Calculated properties

Q: What does ωB97M-V with measured sublimation enthalpies give for MoCl5(g) + 5/2 SiH4(g) → Mo(s) + 5/2 SiCl2(g) + 5 H2(g) (remark: this method missed its lab check)?
A: The reaction enthalpy at 298 K is -1.49 eV.

Q: What does CCSD(T) with measured sublimation enthalpies give for the reaction Ru(Me-amd)2(CO)2(g) + 2 H2(g) → Ru(s) + 2 CH3CHNCH3(g) + C2H2(g) + 2 CO(g) + 2 NH3(g) (Me-amd: N,N'-dimethylacetamidinate)?
A: The reaction enthalpy at 298 K is 2.55 eV.

Task: estimate the CCSD(T) with measured sublimation enthalpies result for the reaction Rh(MeCp)(chd)(g) → Rh(s) + chd(g) + cyclo[C(CH2)CHCHCHCH](g) + 1/2 H2(g) (chd: 1,3-cyclohexadiene).
Answer: reaction enthalpy at 298 K 1.30 eV